First-principles data

optB88-vdW//rev-vdW-DF2 run on Al(acac)(CH3) adsorbed on Rh(111), acac: acetylacetonate (remark: the same calculation in rev-vdW-DF2 missed its lab check) finished: E_f (vs. Al(s), CH4(g), H2O(g), H2(g)) = 1.47 eV
r²SCAN+rVV10//rev-vdW-DF2 run on CHCHCCO* on Ru(10-15) (remark: the same calculation in rev-vdW-DF2 missed its lab check) finished: formation energy relative to CH4(g), H2O(g) and H2(g) = 4.08 eV
r²SCAN+rVV10//rev-vdW-DF2 run on adsorbed H atom on NH-precovered Ir(111), NH precoverage 3.9 × 10¹⁴ cm⁻², surface cell area 1.03 nm² (remark: the same calculation in rev-vdW-DF2 missed its lab check on clean surfaces; the layer has a lower arrangement that the search missed; the search may have missed a lower arrangement of the layer) finished: ΔEf (vs. H2(g)) = -0.53 eV, change in adsorption energy relative to the clean surface (positive = weaker binding) = 0.09 eV
DD-PBE0 run on one added water molecule (whole or as two hydroxyls) in amorphous Ga-Zn oxide (Ga:Zn = 2:1), at a site beside a void where it rests at charge 0 as two hydroxyls, with O bonded to Zn at 1.99 Å, Zn at 2.00 Å, Zn at 2.18 Å, and O bonded to Zn at 2.01 Å, Zn at 2.04 Å, Ga at 2.12 Å, Fermi level at the conduction band minimum, against water vapour (remark: a learned potential made the glass; not checked against measurements, and a related check on crystals missed; without dispersion; one site in one model) finished: defect formation energy E^f[X^q] for q = 0 = -1.54 eV
DD-PBE0 run on a-In-Zn-O (In:Zn = 1:3) containing an O_i defect, at a site where it rests at charge 0 as a peroxide ion, with O bonded to Zn at 1.99 Å, In at 2.20 Å, In at 2.52 Å, and O bonded to Zn at 1.95 Å, In at 2.14 Å, Fermi level at the conduction band minimum, against ½O2 (remark: a learned potential made the glass; not checked against measurements, and a related check on crystals missed; a single hole may be bound too weakly; one site in one model) finished: defect formation energy E^f[X^q] for q = -1 = 0.40 eV
r²SCAN+rVV10//rev-vdW-DF2 run on AlH2(N(CH3)3) adsorbed on Mo(110) (remark: the same calculation in rev-vdW-DF2 missed its lab check; some starts fell apart, so it may be short-lived) finished: E_f (vs. Al(s), CH4(g), NH3(g), H2(g)) = -0.37 eV
HISS run on interstitial O2 molecule in amorphous In-Ga-Zn oxide (In:Ga:Zn = 1:1:4), at a site beside a void where it rests at charge 0 as a triplet O2 molecule, with O bonded to Zn at 2.41 Å, and O bonded to Zn at 2.22 Å, Fermi level at the conduction band minimum, against O2 gas (remark: a learned potential made the glass; not checked against measurements, and a related check on crystals missed; without dispersion; one site in one model) finished: defect formation energy E^f[X^q] for q = 0 = 0.78 eV, defect formation energy E^f[X^q] for q = -1 = -0.72 eV, defect formation energy E^f[X^q] for q = -2 = -1.01 eV
rev-vdW-DF2 run on AlH2Cp adsorbed on Al/Co-terminated CoAl(110) (remark: this method missed its lab check) finished: formation energy (against AlH2Cp(g)) = -3.89 eV, formation energy w.r.t. Al(s) + CH4(g) + H2(g) = 2.69 eV
hybrid DFT (HSE06) run on amorphous indium gallium zinc oxide (In:Ga:Zn = 2:1:3 in atomic ratio) with interstitial hydrogen, mean over 3 sites with 1 In + 1 Ga around the site, Fermi level at the conduction band minimum, against ½H2 (remark: a learned potential made the glass; not checked against measurements) finished: E_f (q = -1, hydride only at q = -1) = 1.18 eV
hybrid DFT (HSE06) run on an O vacancy near the interface of Hf0.5Zr0.5O2/SiO2 on Si(001), 2.8 Å into the amorphous Hf0.5Zr0.5O2 from interface 3, the second interface of SiO2 with Hf0.5Zr0.5O2, at a site bonded to 1 Hf + 3 Zr, Fermi level at the VBM of Si, against O2 molecules (remark: one site in one model; the defect moves or rebonds away from this site; a lower structure may be missing; not checked against measurements) finished: E^f (q = +2) = 4.64 eV
rev-vdW-DF2 run on cyclic adsorbate cyclo[CH2CH2CH2CH2CH2CH] on a Co(0001) slab (remark: this method missed its lab check) finished: formation energy relative to CH4(g) and H2(g) = 4.03 eV
optB88-vdW//rev-vdW-DF2 run on AlHCp adsorbed on Al-terminated RuAl(100) (remark: the same calculation in rev-vdW-DF2 missed its lab check) finished: formation energy w.r.t. Al(s) + CH4(g) + H2(g) = 4.90 eV
HISS run on an N vacancy near the interface of Si3N4 on the polar faces of Al0.25Ga0.75N, 5.3 Å into the amorphous Si3N4 from interface 2, the N face, (000-1), of Al0.25Ga0.75N against Si3N4, at a site bonded to 3 Si, Fermi level at the VBM of Al0.25Ga0.75N, against N2 molecules (remark: one site in one model; includes a wider rearrangement of the stack; not checked against measurements) finished: E^f (q = +2) = -4.41 eV, E^f (q = +1) = -2.12 eV
optB88-vdW//rev-vdW-DF2 run on CH3CHCH adsorbed at the Al-terminated γ-TiAl(110) surface (remark: the same calculation in rev-vdW-DF2 missed its lab check) finished: formation energy relative to CH4(g) and H2(g) = 2.41 eV
HISS run on F on O's site in amorphous InGaZnO4 of low density (5.53 g/cm³), at an O site originally bonded to Zn at 2.07 Å, In at 2.09 Å, In at 2.15 Å, Zn at 2.17 Å, Fermi level at the conduction band minimum, against ½F2 and ½O2 (remark: a learned potential made the glass; not checked against measurements; one site in one model) finished: defect formation energy E^f[X^q] for q = +1 = -0.61 eV
r²SCAN+rVV10//rev-vdW-DF2 run on CH3C(C)N adsorbed on Al/Ni-terminated NiAl(110) (remark: the same calculation in rev-vdW-DF2 missed its lab check) finished: formation energy relative to CH4(g), NH3(g) and H2(g) = 4.29 eV
DFT (r2SCAN) run on chlorine incorporated in place of oxygen in an amorphous oxide of In, Ga and Zn in the atomic ratio 1:1:2, oxygen position formerly bound to gallium (1.88 Å) and zinc (2.02, 2.07, 2.08 Å), electron chemical potential at the CBM, atomic references ½Cl2 and ½O2 (remark: a learned potential made the glass; not checked against measurements; one site in one model; may include the glass's own relaxation) finished: defect formation energy E^f[X^q] for q = +1 = 1.45 eV
r²SCAN+rVV10//rev-vdW-DF2 run on Hf/N-terminated HfN(100) with adsorbed OH (remark: the same calculation in rev-vdW-DF2 missed its lab check; the program warned about an electronic state) finished: formation energy relative to H2O(g) and H2(g) = -1.98 eV
RPBE//rev-vdW-DF2 run on Mo(CO)5 adsorbed on the Cl-precovered (2.4 nm⁻²), Si-terminated (112) surface of tetragonal MoSi2, surface cell area 1.65 nm² (remark: the same calculation in rev-vdW-DF2 missed its lab check on clean surfaces) finished: E_f (vs. Mo(s), CH4(g), H2O(g), H2(g)) = 10.09 eV, change in adsorption energy relative to the clean surface (positive = weaker binding) = 0.31 eV
r²SCAN+rVV10//rev-vdW-DF2 run on CH3C on Al-terminated Al3Ti(110) (remark: the same calculation in rev-vdW-DF2 missed its lab check) finished: formation energy relative to CH4(g) and H2(g) = 2.18 eV
HISS run on a-HfO2/a-InGaZn4O7 interface with a nearby oxygen vacancy, 1.0 Å deep in a-HfO2 from interface 1, bonded to 2 Hf and 1 Zn, for EF at the valence band edge of a-InGaZn4O7 and O2 molecules as the reservoir (remark: one site in one model; a charge may be bound only by the small cell; not checked against measurements) finished: E^f (q = +1) = 2.50 eV
DFT (r2SCAN) run on interstitial O in amorphous In-Ga-Zn oxide (In:Ga:Zn = 3:2:1), at a site where it rests at charge 0 as a peroxide ion, with O bonded to Ga at 1.97 Å, Ga at 2.02 Å, Zn at 2.15 Å, and O bonded to In at 2.18 Å, Zn at 2.24 Å, Fermi level at the conduction band minimum, against ½O2 (remark: a learned potential made the glass; not checked against measurements, and a related check on crystals missed; one site in one model) finished: defect formation energy E^f[X^q] for q = 0 = 0.78 eV, defect formation energy E^f[X^q] for q = -2 = -0.11 eV
RPBE//rev-vdW-DF2 run on CHNH adspecies on the Si termination of tetragonal WSi2(112) (remark: the same calculation in rev-vdW-DF2 missed its lab check) finished: formation energy relative to CH4(g), NH3(g) and H2(g) = 2.03 eV
r²SCAN+rVV10//rev-vdW-DF2 run on Cp adsorbed on Co/Si-terminated CoSi(100) (remark: the same calculation in rev-vdW-DF2 missed its lab check; the slab's lower magnetic state isn't used) finished: formation energy relative to CH4(g) and H2(g) = 5.42 eV